Calculations on rutile TiO2 with 1 La for Ti and 1 interstitial H in 8 formula units (lowest arrangement found, stress-free, space group P1) with HSE06 on r2SCAN+rVV10 geometries (remark: not checked against measurements; the rutile cell is partly reconstructed) yield a computed band gap E_g of 4.22 eV.
With HSE06 on r2SCAN+rVV10 geometries, we obtain for a rocksalt-structured MgO/CaO superlattice with (110) interfaces (periodic 1/1 stack of cation planes, vanishing stress tensor, sp. gr. P4/mmm) (remark: not checked against measurements) a computed band gap E_g of 4.99 eV.
With DFT (LDA), we obtain for Pca2₁ ZrO₂ with 18.8% Bi on cation sites, compensated by vacancies on 4.69% of O sites (zero pressure, one Zr₂₆Bi₆O₆₁ SQS) (remark: not checked against measurements; a more distorted form of the stress-free polar phase is lower) a computed band gap E_g (counting any defect levels) of 2.40 eV.
Calculations on anatase TiO2 with 2 In for Ti and 2 F for O in 8 formula units (lowest arrangement found, stress-free, space group P-421m) with DD-PBE0 on r2SCAN+rVV10 geometries (remark: not checked against measurements) yield a computed band gap E_g of 3.77 eV.
Calculations on polar orthorhombic Hf₀.₅Zr₀.₅O₂ (space group Pca2_1) with 12.5% of the cations replaced by Ga and 12.5% by Ta (unstressed, a single quasi-random Hf₁₂Zr₁₂Ga₄Ta₄O₆₄ supercell, uniform P reversal in which polar and spacer layers trade places) with HSE06 on r2SCAN+rVV10 geometries (remark: another path to the same state is lower) yield a computed band gap E_g (at the transition state) of 5.48 eV.
With DFT-PBEsol, we obtain for monoclinic P21/c HfO₂ with 6.25% cation-site Sr doping and 3.12% of O sites vacant for charge compensation (zero pressure, one Hf₃₀Sr₂O₆₂ SQS) (remark: not checked against measurements) a computed band gap E_g (counting any defect levels) of 3.51 eV.
Calculations on P42/nmc tetragonal HfO₂, Ca on 3.12% of cation sites, compensating O vacancies on 1.56% of O sites (zero pressure, one Hf₃₁CaO₆₃ SQS) with DFT-HSE06 (remark: not checked against measurements; the tetragonal cell is distorted, and is tetragonal only on average) yield a computed band gap E_g (counting any defect levels) of 5.85 eV.
With DFT-HSE06, we obtain for wurtzite AlN with Ti on 2.08% of the cation sites and C on 2.08% of the anion sites (stress-free, one quasi-random Al47TiCN47 cell) (remark: this method missed its lab check) a computed band gap E_g (counting any defect levels) of 5.04 eV.
Calculations on single-layer H-MoTe₂ capped with an antiparallel SnS₂ monolayer in the AbA BaC arrangement (sites labeled bottom to top, uppercase for anions and lowercase for cations, strained to the same lattice parameter) with DFT (LDA) (remark: not checked against measurements) yield a computed band gap E_g of 0.18 eV.
With HSE06 on r2SCAN+rVV10 geometries, we obtain for AlN, layered hexagonal structure, planar layers (constrained) (film constrained in plane to the (0001) net of the wurtzite phase, equibiaxial strain 0%) (remark: this method missed its lab check) a computed band gap E_g of 5.02 eV.
With HSE06 on r2SCAN+rVV10 geometries, we obtain for a pair of In₂S₃ monolayers isostructural with α-In₂Se₃ and stacked as AbBcA (lower, fourfold side down) and BaCcB (upper, fourfold side up) (stacking listed bottom to top, anions in uppercase) (remark: not checked against measurements; a layer's own planes slip at some shifts, so it may keep its form only by symmetry) a computed band gap E_g of 1.93 eV.
As measured, TiO2 (I41/amd) has a band gap of 3.2 eV (anatase, bulk value). With DD-PBE0 on r2SCAN+rVV10 geometries, we obtain for anatase TiO2 (I41/amd) a computed band gap E_g of 3.50 eV.
Calculations on P42/nmc tetragonal ZrO₂, Lu on 6.25% of cation sites, compensating O vacancies on 1.56% of O sites (epitaxially strained to the (001) plane of the polar phase at 0% biaxial strain, in its own lowest-energy orientation, single Zr₃₀Lu₂O₆₃ SQS) with HSE06 on r2SCAN+rVV10 geometries (remark: not checked against measurements) yield a computed band gap E_g (counting any defect levels) of 5.53 eV.
Calculations on polar orthorhombic (Pca21) ZrO2 (clamped to the polar phase's (001) plane at -1% biaxial strain, in its own lowest orientation) with DFT-r2SCAN (remark: not checked against measurements) yield a computed band gap E_g of 4.39 eV.
With DFT-HSE06, we obtain for wurtzite GaN with Be on 12.5% of the cation sites and Si on 12.5% of the cation sites (stress-free, one quasi-random Ga36Be6Si6N48 cell) (remark: this method missed its lab check) a computed band gap E_g (counting any defect levels) of 3.30 eV.
With HSE06 on r2SCAN+rVV10 geometries, we obtain for (Zn, Si) co-doped layered hexagonal AlN with 8.33% Zn and 8.33% Si on the cation sites, layers held flat (zero pressure, one Al₄₀Zn₄Si₄N₄₈ SQS) (remark: this method missed its lab check) a computed band gap E_g (counting any defect levels) of 4.40 eV.
Calculations on w-Al₀.₆₇Sc₀.₃₃N:La with La at 16.7% of cation sites (-2% biaxially strained (0001) film, disorder represented by a single Al₂₄Sc₁₆La₈N₄₈ SQS, concerted polarization flip through the flat-layered hexagonal structure) with HSE06 on r2SCAN+rVV10 geometries yield a computed band gap E_g (at the transition state) of 2.50 eV.
Calculations on B3-type Al₀.₆₇Sc₀.₃₃N with In at 12.5% cation-site occupancy (zero pressure, one Al₂₆Sc₁₆In₆N₄₈ SQS) with HSE06 on r2SCAN+rVV10 geometries (remark: this method missed its lab check) yield a computed band gap E_g (counting any defect levels) of 3.93 eV.
Calculations on polar orthorhombic (Pca21) ZrO2 with Gd on 3.12% of the cation sites, Ga on 3.12% of the cation sites and compensating vacancies on 1.56% of the O sites (stress-free, one quasi-random Zr30GdGaO63 cell) with HSE06 on r2SCAN+rVV10 geometries (remark: not checked against measurements; 4f levels left out) yield a computed band gap E_g (counting any defect levels) of 5.11 eV.
With DFT (LDA), we obtain for Pca2₁ ZrO₂ with 6.25% Al on cation sites, compensated by vacancies on 1.56% of O sites ((001) film, +1% biaxial strain, one Zr₃₀Al₂O₆₃ SQS) (remark: not checked against measurements) a computed band gap E_g (counting any defect levels) of 3.56 eV.
Calculations on w-GaN:Sc with Sc at 8.33% of cation sites ((0001) film, +3% biaxial strain, one Ga₄₄Sc₄N₄₈ SQS) with DFT-r2SCAN (remark: the same calculation in HSE06 missed its lab check) yield a computed band gap E_g (counting any defect levels) of 2.11 eV.
Calculations on TiO₂ (anatase, 8 f.u.) with Nd on 1 of the Ti sites and F on 1 of the O sites (most stable configuration found, cell and ions fully relaxed, Cm symmetry) with HSE06 on r2SCAN+rVV10 geometries (remark: not checked against measurements; its symmetry isn't settled; 4f levels left out) yield a computed band gap E_g of 3.73 eV.
Calculations on wurtzite-type Al₀.₇₅Sc₀.₂₅N containing Si at 6.25% of cation sites and charge-balancing cation vacancies at 2.08% of cation sites ((0001) film, -1% biaxial strain, one Al₃₂Sc₁₂Si₃N₄₈ SQS) with HSE06 on r2SCAN+rVV10 geometries (remark: this method missed its lab check) yield a computed band gap E_g (counting any defect levels) of 4.01 eV.
Calculations on monoclinic P21/c Hf₀.₅Zr₀.₅O₂ with 6.25% cation-site La doping and 1.56% of O sites vacant for charge compensation (epitaxially strained to the (111) plane of the polar phase at +3% biaxial strain, in its own lowest-energy orientation, single Hf₁₅Zr₁₅La₂O₆₃ SQS) with DFT-r2SCAN (remark: not checked against measurements) yield a computed band gap E_g (counting any defect levels) of 4.07 eV.